{"compound": "β-Ga2Se3", "space_group": "Cc", "system": "+3.6% shear strain between [100] and [010]", "method": "GLLB-SC", "effective mass of electrons [m0]": 0.18}
{"compound": "Au2FeIn", "space_group": "Pmmm, #47", "system": "under uniaxial strain of +3% in the [100] direction", "method": "DFT-PBEsol", "average DOS within approximately ±0.4 eV of the Fermi level [states/eV per atom]": 0.751, "maximum local spin moment [Bohr magnetons]": 2.682, "E_strained − E_unstrained [meV/atom]": 3.938, "uniaxial stress (tension positive) [GPa]": 2.470}
{"compound": "CoMoPt2", "space_group": "Cmcm, #63", "method": "MACE-MPA-0 (machine-learned potential)", "Voigt–Reuss–Hill shear modulus [GPa]": 121.0, "Hill-averaged Young's modulus [GPa]": 315.7, "Poisson's ratio νH in the Hill approximation": 0.305, "longitudinal wave velocity of the polycrystalline aggregate [km s⁻¹]": 5.190, "transverse elastic wave velocity in the polycrystal [km s⁻¹]": 2.750, "elastic-constant Debye temperature TD [K]": 378.4}
{"compound": "Se3Sn2Sr", "space_group": "Immm, #71", "method": "OFR2", "ΔHf [eV per atom]": -0.99}
{"compound": "O4Sn3Zn", "space_group": "P4mm, #99", "method": "DFT (LDA)", "harmonic mean of the directional hole effective masses [m0]": 0.914}
{"compound": "RbTe", "space_group": "Pbam, #55", "method": "DFT-PBEsol", "frequency of the lowest Γ-point optical mode (negative values denote imaginary frequencies) [cm⁻¹]": 18.15}
{"compound": "AgCuIn2Te4", "space_group": "I-42m, #121", "method": "DFT-HSE06", "calculated direct band gap [eV]": 0.680, "median optical transition energy E_med [eV]": 4.048}
{"compound": "CdCrPt2", "space_group": "P4/mmm, #123", "system": "under uniaxial strain of -1.2% in the [110] direction", "method": "DFT-r2SCAN", "average DOS within approximately ±0.4 eV of the Fermi level [states/eV per atom]": 0.664, "maximum local spin moment [Bohr magnetons]": 2.984, "E_strained − E_unstrained [meV/atom]": 1.059, "uniaxial stress (tension positive) [GPa]": -1.879}